Simulation summary

According to r²SCAN, against HSE06's band edges, an interstitial Ag atom in orthorhombic perovskite YGaO₃ has a defect donor level below the conduction band edge of 0.84 eV, an acceptor level position above Ev of 4.97 eV and a deepest defect energy level (above the VBM or below the CBM, whichever is closer) of 1.86 eV.
At the r²SCAN level, intermetallic Mg₃Au₆Zn in #11 shows a shear elastic modulus of 27 GPa and a Young's modulus of elasticity of 76 GPa.
According to r²SCAN, Y₂AuS (yttrium gold sulfide) in #63 has a bulk modulus B0 of 93 GPa.
At the r²SCAN+rVV10 level, Ga₁₅OsSe₄₀ (gallium osmium selenide) in #1 (remark: the magnetic order is undecided) shows a highest magnetic moment on any atom of 0.46 μB, a spontaneous magnetization of 0.01 T and an energy gain of the FM state over the most stable alternative spin configuration of 0.0 meV per magnetic atom.
According to r²SCAN+rVV10, Sr₂Pr₂NiCrO₈ in #38 has a CBM effective mass of 4.40 m0.
According to r²SCAN+rVV10, MnCu8 in I4/mmm has a highest magnetic moment on any atom of 3.87 μB, a spontaneous magnetization of 0.00 T, an unsigned degree of spin polarisation at EF of 0.00 % and an energy gain of the FM state over the most stable alternative spin configuration of -42 meV per magnetic atom.
According to r²SCAN, Ba₆Mg₁₁F₃₄ (barium magnesium fluoride) in #2 has a shear elastic modulus of 38 GPa and a Young's modulus of elasticity of 96 GPa.
According to RPA, on RPBE's structures, the (001) facet of Zr₂CuGe₂ (zirconium copper germanide) in #12 (sites: 2) has a CO adsorption energy E_ads calculated within the random-phase approximation (RPA) of -0.87 eV.